First-principles data

orthorhombic Zn9Ag2Y3 (No. 71); r²SCAN; free-carrier plasma energy without interband screening: 3.99 eV; minimum unscreened plasma energy over polarizations: 3.35 eV; energy of the lowest plasmon mode: 13.04 eV; negative of the ratio of the real to the imaginary part of the permittivity at 633 nm: 0.55; total solar absorptance of an opaque surface: 34 %; fraction of daylight transmitted by a 10-nm-thick film: 27 %